W₂Mo₃Se₁₀, Te-for-Se substitution (site 2 of 5) in a sheet, 1/20 substitution by HISS -> calculated maximum gap around the Fermi energy 1.980 eV, calculated electronic gap between occupied and empty levels 1.980 eV